Within PET-OMat-S+D3(BJ) (machine-learned potential), Al8Se5S3 [Pm] (+2.4% biaxial strain in the (001) plane) is found to have a total energy per atom referenced to zero strain of 9.408 meV per atom and a mean in-plane normal stress in the tension-positive convention of 2.577 GPa.